{"compound": "MgIn7Nb8F48", "space_group": "R-3", "method": "DFT-PBEsol", "density ρ [g/cm3]": 3.09, "decomposition energy ΔE_d (compound minus competing phases) [meV per atom]": 18, "N(E_F) [per eV per atom]": 0.38}
{"compound": "AlTaO₄", "space_group": "C2/m", "measured": "AlTaO4 (alumotantite, Pbcn): density = 7.47 g/cm³", "method": "r2SCAN+rVV10", "density ρ [g/cm3]": 6.44, "decomposition energy ΔE_d (compound minus competing phases) [meV per atom]": 28, "atomization energy per atom [eV atom⁻¹]": 7.15}
{"compound": "SrCu₂O₂", "space_group": "I4₁/amd", "method": "DFT-r2SCAN", "remark": "without LO-TO splitting", "highest phonon wavenumber at q = 0 (without LO–TO splitting) [cm⁻¹]": 609}
{"compound": "(3 0 1) orthorhombic perovskite LuCoO₃ surface", "system": "spin polarization neglected", "method": "DFT-r2SCAN", "remark": "may be polar", "surface energy per unit area [J/m²]": 2.00}
{"compound": "CaAs", "space_group": "P6̄2m", "method": "r2SCAN+rVV10", "E_f [eV atom⁻¹]": -1.29}
{"compound": "(0 2 3) Hf₄AlN₂ surface", "space_group": "Cmcm", "method": "DFT-r2SCAN", "surface energy per unit area [J/m²]": 1.98}
{"compound": "(112̄0) Zr₅Si₃B surface", "space_group": "P6₃/mcm", "method": "DFT-r2SCAN", "surface energy per unit area [J/m²]": 2.02}
{"compound": "(1 1 3) Pr₂MgSb₄ surface", "space_group": "P4̄m2", "method": "r2SCAN+rVV10", "surface energy per unit area [J/m²]": 0.87}
{"compound": "Cs2Cd3Te4", "space_group": "Ibam", "system": "neutral Te vacancy, Te-rich", "method": "r2SCAN+rVV10", "E_f [eV]": 2.23}
{"compound": "MgCd₂ZnSe₄", "space_group": "I4̄", "system": "substitutional potassium impurity at the cadmium site", "method": "the study of a defect (r2SCAN+rVV10, against HSE06's band edges, with one trapped carrier's self-interaction removed)", "defect formation energy (DFE) with E_F at the center of the band gap, under defect-favoring growth conditions [eV]": 1.54}
{"compound": "(3 2 1) A15 Ti₃Pd surface", "method": "DFT-r2SCAN", "surface energy per unit area [J/m²]": 2.08}
{"compound": "Mg7In8SnSe16S4", "space_group": "P3m1", "method": "HSE06+D3", "calculated band gap with SOC [eV]": 0.30, "density ρ [g/cm3]": 4.94, "decomposition energy ΔE_d (compound minus competing phases) [meV per atom]": 54}
{"compound": "(011̄8) BiSbTe₃ surface", "space_group": "R3m", "method": "r2SCAN+rVV10", "surface energy per unit area [J/m²]": 0.35}
{"compound": "(1 3 1) MnPd₅ surface", "space_group": "Cmmm", "method": "DFT-r2SCAN", "surface energy per unit area [J/m²]": 1.54}
{"compound": "PtCuSn₂", "space_group": "P3̄m1", "method": "r2SCAN+rVV10", "density ρ [g/cm3]": 10.70, "decomposition energy ΔE_d (compound minus competing phases) [meV per atom]": 2, "atomization energy per atom [eV atom⁻¹]": 4.63, "N(E_F) [per eV per atom]": 0.33}
{"compound": "LaOs₄Ge₆", "space_group": "I4̄2m", "method": "DFT-r2SCAN", "mean E_vac for a set of vacancies [eV]": 1.87}
{"compound": "Mg₃ZnO₄", "space_group": "Cm", "method": "evGW0", "calculated electronic band gap [eV]": 5.76}
{"compound": "CdIn₄As₄Se", "space_group": "R3m", "method": "the study of doping limits (r2SCAN+rVV10, against HSE06's band edges)", "n-type dopability limit below the conduction-band minimum (CBM) [eV]": -0.60, "E_F − E_V at the p-type doping limit [eV]": 0.15}
{"compound": "Y₂ReC₂", "space_group": "Pnma", "method": "DFT-r2SCAN", "K_0 [GPa]": 127}
{"compound": "Ca₂PuRu₂", "space_group": "C2/c", "method": "DFT-r2SCAN", "V/N [Å3/atom]": 23.4}
{"compound": "(0 1 0) NaSn₃Te₄ surface", "space_group": "Cmmm", "method": "r2SCAN+rVV10", "surface energy per unit area [J/m²]": 0.31}
{"compound": "La₃BiSe₆", "space_group": "Pnnm", "method": "r2SCAN+rVV10", "rigidity modulus [GPa]": 29, "Young's modulus [GPa]": 77}
{"compound": "Y₄Se₇", "space_group": "P4̄2m", "method": "optB86b-vdW", "magnetic moment per atom [μB/atom]": 0.00}
{"compound": "BaSrAlTaO₆", "space_group": "F4̄3m", "method": "DFT-r2SCAN", "magnetic moment per atom [μB/atom]": 0.00}
{"compound": "(1 0 1) RuSe₂ surface", "space_group": "Pnnm", "method": "DFT-r2SCAN", "surface energy per unit area [J/m²]": 0.88}
{"compound": "Zr₄PtCu", "space_group": "I422", "method": "DFT-PBEsol", "density ρ [g/cm3]": 9.07, "decomposition energy ΔE_d (compound minus competing phases) [meV per atom]": -8, "N(E_F) [per eV per atom]": 0.93}
{"compound": "(0 3 1) Ir₂Zn₂B surface", "space_group": "Cmcm", "method": "DFT-r2SCAN", "remark": "perhaps lowered by a distortion", "surface energy per unit area [J/m²]": 1.79}
{"compound": "MnGaGe", "space_group": "Immm", "method": "DFT-r2SCAN", "E_f [eV atom⁻¹]": -0.02}
{"compound": "Tl3ZnCl5", "space_group": "I4/mcm", "system": "(100) surface", "method": "DFT-r2SCAN", "surface energy per unit area [J/m²]": 0.16}
{"compound": "(2 1 1) La₃BiO surface", "space_group": "Pm3̄m", "method": "r2SCAN+rVV10", "surface energy per unit area [J/m²]": 1.01}
{"compound": "trigonal GeSb₄Te₇", "system": "spin polarization neglected", "method": "r2SCAN+rVV10", "K_0 [GPa]": 34}
{"compound": "(101̄0) H-phase Ti₂AlN surface", "method": "the study of adsorption in HSE06+D4 (starting from r2SCAN's structures)", "ΔE_H* (HSE06+D4) [eV]": -0.95, "ΔE_N* (HSE06+D4) [eV]": -2.06, "ΔE_H* − ΔE_N* at the HSE06-D4 level [eV]": 1.11}